rev-vdW-DF2 gives the band of the Si-C stretch of CH3 bonded to Si (the lower in wavenumber of 2 such; one mode per cell) at the reacting site after the step N-H* + SiMe2(NMe2)2 → N-SiMe(NMe2)2* + CH4 on β-Si$_3$N$_4$(0001) covered with NH$_2$ (6.0 nm⁻²) and NH (6.0 nm⁻²) (simulation cell of 1.5 nm²) (remark: the product may have lower forms) a mean bond length ⟨r⟩ of the stretching bonds of 1.881 angstrom. HSE06 on r²SCAN+rVV10 geometries predicts that vacancy-compensated Lu-doped Pca2₁ ZrO$_2$, Lu on 6.25% of cation sites and vacancies on 1.56% of O sites ((111) film with ε$_{xx}$ = ε$_{yy}$ = -2% in the film plane, one Zr$_{30}$Lu$_2$O$_{63}$ SQS supercell, all polar units switched together via the tetragonal phase) (remark: not checked against measurements; probably an upper bound) has an energy barrier for polarization reversal of 23.3 meV per formula unit.